Computed values

Cu<sub>3</sub>AgCd<sub>2</sub>Sn<sub>2</sub>Se<sub>8</sub> (C2) by WC (remark: doubtful: it includes the strain energy of another functional's geometry) → E<sub>mix</sub> (ref. Cu<sub>2</sub>CdSnSe<sub>4</sub> and Ag<sub>2</sub>CdSnSe<sub>4</sub>, both I-42m) 1.827 meV/atom